{"compound": "orthorhombic HfTaSiGe", "space_group": "Pmm2", "method": "PET-OMAD-S (machine-learned potential)", "remark": "doubtful: it relaxed to a cell whose proportions differ from the given one's by over 8%", "min. optical phonon freq. at Γ (imag. as negative) [1/cm]": 59.88}
{"compound": "rhombohedral ordered In0.5Ga0.5P0.5As0.5", "space_group": "R3m", "system": "biaxial ε∥ = +1%, (0001) plane", "method": "PBE", "min. optical phonon freq. at Γ (imag. as negative) [1/cm]": 56.42}
{"compound": "trigonal ordered Sc0.5Al0.5N", "space_group": "P3m1", "system": "ε_[11-20] = +1.2%, uniaxial", "method": "PBE", "min. optical phonon freq. at Γ (imag. as negative) [1/cm]": 204.0, "mean high-frequency relative permittivity": 5.889}
{"compound": "ZrTi3Si4", "space_group": "Pmm2", "method": "SevenNet-l3i5 (machine-learned potential)", "remark": "doubtful: it relaxed to a cell whose proportions differ from the given one's by over 8%", "min. optical phonon freq. at Γ (imag. as negative) [1/cm]": 43.07}
{"compound": "tetragonal TlRbH2", "space_group": "P4/mmm", "method": "vdW-DF-C09", "min. optical phonon freq. at Γ (imag. as negative) [1/cm]": -112.2}
{"compound": "C15 ZrMo2", "system": "under biaxial strain of +1.6% in the (001) plane, other dimensions fixed", "method": "PET-OMat-S (machine-learned potential)", "min. optical phonon freq. at Γ (imag. as negative) [1/cm]": 155.3}
{"compound": "L10 NiFe", "system": "biaxial ε∥ = +0.5%, (001) plane", "method": "EAM (force field)", "min. optical phonon freq. at Γ (imag. as negative) [1/cm]": 202.2}
{"compound": "monoclinic Lu2Pb2O7", "space_group": "C2/m", "method": "PBEsol", "min. optical phonon freq. at Γ (imag. as negative) [1/cm]": -144.4}
{"compound": "w-BN", "space_group": "P63mc", "system": "+1.6% biaxial strain in the (11-20) plane", "method": "PBEsol", "min. optical phonon freq. at Γ (imag. as negative) [1/cm]": 464.3, "mean high-frequency relative permittivity": 4.681, "static refractive index n(0) averaged over directions": 2.163, "experiment": "unstrained BN (phase not stated): electronic permittivity = 4.5 (optical dielectric constant), refractive index = 2.117 (at 589 nm, cation coordination 4, mean if anisotropic)"}
{"compound": "monoclinic ordered W0.375Mo0.625", "space_group": "C2/m", "method": "PET-OMAD-S (machine-learned potential)", "min. optical phonon freq. at Γ (imag. as negative) [1/cm]": 115.5}
{"compound": "ZnSnO2", "space_group": "P4mm", "method": "vdW-DF-cx", "min. optical phonon freq. at Γ (imag. as negative) [1/cm]": 151.6}
{"compound": "trigonal MoSSe", "space_group": "P-3m1", "system": "ε_[0001] = +1.5%, uniaxial", "method": "PBE+D3(BJ)", "min. optical phonon freq. at Γ (imag. as negative) [1/cm]": 28.98}
{"compound": "C15 yttrium dialuminide", "method": "WC", "min. optical phonon freq. at Γ (imag. as negative) [1/cm]": 158.7}
{"compound": "monoclinic Al2PCl2Br", "space_group": "P2/m", "system": "under +4.5% shear between [001] and [010]", "method": "PBE+D3(BJ)", "remark": "doubtful: the cell may not be fully relaxed", "min. optical phonon freq. at Γ (imag. as negative) [1/cm]": 16.85}
{"compound": "hexagonal cadmium selenide", "system": "ε_[0001] = +3%, uniaxial", "method": "PBEsol+D3(BJ)", "min. optical phonon freq. at Γ (imag. as negative) [1/cm]": 31.78}
{"compound": "rhombohedral SnBiSbSe4", "space_group": "R3m", "method": "rVV10", "min. optical phonon freq. at Γ (imag. as negative) [1/cm]": 30.95}